At the r²SCAN level, N on a lattice site adjacent to F at an interstitial site (N_Si–F_i) in diamond cubic Si in Fd-3m, No. 227 (charge 0, C1 but nearly Cs symmetry, local vibrational mode: the 2nd highest of 3) shows a share of the mode's kinetic energy (on the defect's N) of 0.79, a share of the mode's kinetic energy (on a Si 1.82 Å from the defect's N) of 0.10, a share of the mode's kinetic energy (on a Si 1.83 Å from the defect's N) of 0.09 and an angle of the motion from a ⟨110⟩ direction (for the defect's N) of 2 degrees.